DFT results

InGeSe(0001) surface (R-3m, rhombohedral), top layer Se, then In by r²SCAN+rVV10 -> cleavage energy E$_{cl}$ 16.5 meV Å⁻², directionally averaged tensile surface stress 0.1 N/m
BaGeF$_{6}$(01-12) surface (R-3m, rhombohedral), top layer F, then 2 F, from the bulk band edges by DFT (r2SCAN) -> E$_{vac}$ − E$_{VBM}$ 9.40 eV
LaSbTe(101) surface (P4/nmm, tetragonal), top layer Te, then Sb by r²SCAN+rVV10 -> directionally averaged tensile surface stress 1.1 N/m
BiMgBa$_{2}$Sb (Cmc2$_{1}$, orthorhombic), carbon replacing bismuth by r²SCAN+rVV10 with HSE06 band edges -> number of unpaired electrons (q = 0) 1, number of unpaired electrons (q = -1) 0.00
anatase TiO2 (I41/amd), (100) surface, ending in TiO2 over TiO2, from the bulk band edges by hybrid DFT (HSE06) -> electron affinity (EA) 4.61 eV; vs experiment: TiO2 (anatase, I41/amd): electron affinity = 4.1 eV (conduction band minimum relative to vacuum)
AlGa$_{2}$InO$_{6}$(100) surface (C2/c, monoclinic), top layer Ga, then O, from the bulk band edges by DFT (r2SCAN) -> E$_{vac}$ − E$_{VBM}$ 7.78 eV
half-Heusler RuNbSb, carbon replacing antimony, at the allowed chemical potentials that minimize its formation energy by r²SCAN with HSE06 band edges -> defect formation energy at mid-gap 5.57 eV
Mn (P4$_{1}$32, cubic), dilute-limit Sc incorporation by DFT (r2SCAN) (remark: it replaces Mn) -> solution energy E$_{sol}$ (elemental solute reference) 0.14 eV, solute-induced volume change 8.5 Å³ per solute atom
SrMgAsF (P4/nmm), (101) surface, ending in Sr over MgF, from the bulk band edges by hybrid DFT (HSE06) -> electron affinity (EA) 1.23 eV
monoclinic Na<sub>3</sub>ScF<sub>6</sub>, S<sub>F</sub>, Wyckoff position 4e at (0.25, 0.71, 0.42) by r²SCAN with HSE06 band edges (remark: further charges may be stable) -> ε(3+/+) − E$_{v}$ 2.91 eV, E$_{c}$ − ε(3+/+) 6.42 eV, ε(+/0) − E$_{v}$ 3.84 eV, E$_{c}$ − ε(+/0) 5.49 eV, ε(0/−) − E$_{v}$ 4.97 eV, E$_{c}$ − ε(0/−) 4.36 eV
Zn$_{4}$Ca$_{2}$Sr(011) surface (Immm, orthorhombic), top layer Zn, then Sr by DFT (r2SCAN) -> work function 3.18 eV
ZnCdTe$_{2}$ (R3m, rhombohedral), fluorine replacing tellurium, at (0, 0, 0.13), Wyckoff 3a by hybrid DFT (HSE06) -> ε(+/−) − E$_{v}$ 1.27 eV, E$_{c}$ − ε(+/−) 0.42 eV
marcasite-type RuTe2 (Pnnm), I on Te's site by r²SCAN with HSE06 band edges -> ε(+/0) − E$_{v}$ 0.68 eV, E$_{c}$ − ε(+/0) 0.39 eV, ε(0/−) − E$_{v}$ 0.97 eV, E$_{c}$ − ε(0/−) 0.11 eV
SnV$_{7}$(101) surface (I4/mmm, tetragonal), top layer a half-occupied layer of Sn, then V by DFT (r2SCAN) -> vertical relaxation of surface tin (negative towards the centre of the slab) -0.04 Å
TiZn$_{2}$O$_{4}$ (P4$_{3}$22, tetragonal), titanium vacancy by r²SCAN with HSE06 band edges (remark: further charges may be stable) -> number of unpaired electrons (q = +3) 1, number of unpaired electrons (q = +2) 0.00, number of unpaired electrons (q = +1) 1, number of unpaired electrons (q = 0) 0.00, number of unpaired electrons (q = -1) 1, number of unpaired electrons (q = -2) 0.00
Sc3Co2Ge3 (Cmcm), (001) surface, ending in ScGe over Sc by DFT (r2SCAN) -> work function 3.59 eV
Ba$_{2}$PdP$_{2}$O$_{8}$(001) surface (C2/m, monoclinic), top layer O, then O and Ba, from the bulk band edges by DFT (r2SCAN) -> E$_{vac}$ − E$_{VBM}$ 5.31 eV
Ca3V2O8 (C2/m) by DFT (r2SCAN) -> formation energy per atom -3.08 eV per atom; vs experiment: Ca3V2O8 (R3c): formation enthalpy = -3782.5 kJ/mol (298 K)
Ti3InN (Pm-3m), dilute Al solute by DFT (r2SCAN) (remark: it replaces In) -> solution enthalpy at the solid solubility limit 0.18 eV, solute-induced volume change -4.6 Å³ per solute atom
KSb$_{2}$PO$_{12}$S$_{2}$(011) surface (P-1, triclinic), top layer K, then O, from the bulk band edges by DFT (r2SCAN) -> E$_{vac}$ − E$_{VBM}$ 6.31 eV
MoTi$_{4}$Ba$_{5}$O$_{15}$(110) surface (Cmmm, orthorhombic), top layer O (out of TiO$_{2}$), then O (out of BaO), MoO (out of MoO$_{2}$), Ba (out of BaO) and TiO$_{2}$ and, on the other side, top layer O (out of BaO), then O (out of MoO$_{2}$), Ba (out of BaO), TiO (out of TiO$_{2}$) and BaO by DFT (r2SCAN) -> mean surface energy γ 1.41 J/m², mean direction-averaged surface stress (tensile positive) 0.2 N/m
V$_{2}$Sc$_{2}$O$_{7}$(010) surface (P-1, triclinic), top layer O, then O, Sc, V, O and O, from the bulk band edges by r²SCAN+U -> electron affinity (EA) 3.91 eV
tetragonal AgCuAl<sub>2</sub>Te<sub>4</sub> (I-42m, No. 121), substitutional N impurity at the Te site (NTe), at the chemical potential limit most favorable to the defect by r²SCAN+rVV10 with HSE06 band edges -> ΔE$_{f}$(q = 0) with the Fermi energy at the VBM 3.28 eV, ΔE$_{f}$(q = -1) with the Fermi energy at the VBM 3.35 eV
CuAs$_{2}$(10-1) surface (P2$_{1}$/c, monoclinic), top layer Cu, then As, from the bulk band edges by DFT (r2SCAN) -> electron affinity (EA) 4.23 eV